Computed values

compound	space group	system	theory	CBM depth below vacuum [eV]
AlN$_{2}$Y(010) slab	Pna2$_{1}$	10.5 Å thick layer	LDA	2.2
NaScS2	R-3m	(11-20) surface, 7.4 Å film	HSE	2.7
GaInN$_{2}$(010) slab	Pmc2$_{1}$	11.6 Å thick layer	HSE	3.8
As$_{2}$GaIn$_{4}$Sb$_{3}$(100) slab	I-4m2	8.9 Å thick layer	vdW-DF2	4.5
AgSe$_{2}$Y(001) slab	P-42$_{1}$m	8.6 Å thick layer	HSEsol	3.4
GaInNSb(100) slab	Pmn2$_{1}$	11.5 Å thick layer	GGA-PBEsol	4.4
CdI$_{2}$	R-3m	2D slab, 4-layer	LDA	4.0
Br$_{2}$S$_{2}$Zr	-	2D slab	HSE	4.3